{"formula": "(benzene)(1,3-cyclohexadiene)ruthenium adsorbed on bare Cu2O(111)", "case": "coverage 0.81 per nm², intact", "xc": "HSE06-D3//r²SCAN+rVV10", "remark": "not checked against measurements; partly dissociated, with a bond stretched by over 18%", "adsorption energy (negative if bound) [eV]": -1.63}